DFT results

formula, symmetry, theory, result
B2AlP2As, P3m1, DFT-PBE, static dielectric constant 10.8
Th2AsO2I, P4mm, DFT-r2SCAN, theoretical band gap 0.85 eV
CaSrHf2O6, Amm2, DFT-r2SCAN, formation energy -3.56 eV/atom
SnGeSi10, Cm, SevenNet-0 (machine-learned potential), lowest optical phonon at the zone centre (negative if imaginary) 82.32 cm⁻¹